First-principles data

DFT (PBEsol) gives Na₂LiPSe₄ in I-4 a volume of 24.1 Å³/atom.